Simulation summary

formula & system & theory & remark & segregation energy at the most favorable site relative to the corresponding bulk CoSi$_2$ site, negative if segregating [eV] \\
\hline
interstitial B at the Σ9 (221)[1-10] symmetric tilt grain boundary in fluorite CoSi2 & 0.79 solute atoms per nm² & DFT-r2SCAN & not checked against measurements; the solute's site lies off the boundary plane & -0.01 \\